DFT results

trigonal CsTiO6Cl (#149), +1.2% (0001) biaxial strain; LDA; mean atomic volume: 14.9 Å³ per atom
PbHg2ZnTe4 (R3m); PET-OMAD-S (machine-learned potential); mean atomic volume: 35.4 Å³ per atom
tetragonal In2GaP3 (#119); optB88-vdW; mean atomic volume: 25.0 Å³ per atom
HfVTi2N4 (Pmm2); HSE06; mean atomic volume: 9.7 Å³ per atom
cubic Ba2AsTaO6 (#225); MACE-MPA-0 (machine-learned potential); mean atomic volume: 14.7 Å³ per atom
trigonal ordered In0.5Al1.5NP (#156); rMS-RPBEl; mean atomic volume: 16.4 Å³ per atom
tetragonal CdTaN2 (#123); PBEsol; mean atomic volume: 11.5 Å³ per atom
In3Al2N2P3 (R3m); HSE06; mean atomic volume: 19.2 Å³ per atom
CaAl2Si2-type BaMg2As2 (P-3m1); r2SCAN; mean atomic volume: 27.0 Å³ per atom
Cs2La2SSe3 (P3m1), +1.5% biaxial strain in the (0001) plane; PBEsol; mean atomic volume: 34.5 Å³ per atom
orthorhombic Fe5Ga (#65), +1.6% (001) biaxial strain; HSE06; mean atomic volume: 12.9 Å³ per atom
monoclinic CsAgO2 (#15); MS1; mean atomic volume: 25.3 Å³ per atom
tetragonal PdGaIn4 (#123); r2SCAN; mean atomic volume: 23.1 Å³ per atom
tetragonal LaTiAlGe2 (#119); PET-OMat-S (machine-learned potential); mean atomic volume: 20.4 Å³ per atom
tetragonal TiCoAgCu (#99), pressure: 6 GPa; PBEsol; mean atomic volume: 13.0 Å³ per atom
tetragonal ordered Sn0.5Ge0.5As (#122); AM05; mean atomic volume: 24.2 Å³ per atom